Calculated properties

Within r2SCAN, MnCo3Pt12 in P4/mmm is found to have a mean Mn Bader volume of 9.5 Å³, a mean Co Bader volume of 9.8 Å³ and a mean Pt Bader volume of 16.3 Å³.
Cs2NaInBr4 in P2/m was studied in r2SCAN+rVV10, where its mean Cs Bader volume equals 39.8 Å³, its mean Na Bader volume equals 10.9 Å³, its mean In Bader volume equals 32.1 Å³ and its mean Br Bader volume equals 44.9 Å³.
Within r2SCAN, La4AuGeN in Cmcm is found to have a mean La Bader volume of 24.6 Å³, a mean Au Bader volume of 40.6 Å³, a mean Ge Bader volume of 39.6 Å³ and a mean N Bader volume of 15.0 Å³.
Within r2SCAN+rVV10, SrMnBi2 in I4/mmm is found to have a mean Sr Bader volume of 20.9 Å³, a mean Mn Bader volume of 17.5 Å³ and a mean Bi Bader volume of 40.6 Å³.
Within r2SCAN, LuHfF7 in P2_1 is found to have a mean Lu Bader volume of 11.2 Å³, a mean Hf Bader volume of 9.8 Å³ and a mean F Bader volume of 15.2 Å³.
C12H15ClN2OS in P-1 was studied in r2SCAN+rVV10, where its mean C Bader volume equals 9.2 Å³, its mean H Bader volume equals 6.6 Å³, its mean O Bader volume equals 13.7 Å³, its mean N Bader volume equals 13.8 Å³, its mean S Bader volume equals 25.4 Å³ and its mean Cl Bader volume equals 32.0 Å³.
YFe2Co2B in Cmm2 was studied in r2SCAN, where its mean Y Bader volume equals 14.2 Å³, its mean Fe Bader volume equals 13.5 Å³, its mean Co Bader volume equals 13.3 Å³ and its mean B Bader volume equals 9.2 Å³.
Within r2SCAN+rVV10, C7H17CoF3N5O6S in P2_1 is found to have a mean Co Bader volume of 7.5 Å³, a mean C Bader volume of 6.3 Å³, a mean O Bader volume of 16.4 Å³, a mean N Bader volume of 11.6 Å³, a mean H Bader volume of 4.6 Å³ and a mean S Bader volume of 4.8 Å³.